Computed values

DFT (r2SCAN) run on low-density a-InGaZnO₄ (ρ = 5.24 g/cm³), O atom (bonded to 2 In and 2 Zn; to 2 In and 1 Zn without the defect; 3.40 Å from the defect) at interstitial H (charge +1; as a hydroxyl; nearest metals In at 2.8 Å, Zn at 2.9 Å, In at 3.0 Å, Zn at 3.0 Å and In at 3.1 Å) (remark: not checked against measurements; a learned potential made the glass; includes a lasting rearrangement of the glass; without the cell's charged background, about 0.2 eV higher per unit of positive charge; with the core hole its sign may differ) finished: O 1s BE shift (initial state only) vs. mean O BE of the defect-free film = -0.11 eV, change in the atom's initial-state O 1s binding energy on introducing the defect = 0.33 eV
harmonic transition-state theory on optB88-vdW//rev-vdW-DF2 run on H loss from cyclo[CH₂CH₂CH₂CH₂CH]* to the surface, giving cyclo[CH₂CH₂CH₂CHCH]* + H*, on Al/Ni-terminated NiAl(110) (remark: the same calculation in rev-vdW-DF2 missed its lab check on barriers) finished: log10 k_fwd (s⁻¹) at 200 °C = 6.2, log10 k_fwd (s⁻¹) at 300 °C = 7.3, log10 k_fwd (s⁻¹) at 400 °C = 8.2, log₁₀(k_−1/s⁻¹), reverse step, per site with θ = 1 for each reacting adsorbate, T = 300 °C = 5.3